Task: estimate the LDA result for K2NaZnF6 [Fm-3m].
Answer: ΔE_f -2.60 eV atom⁻¹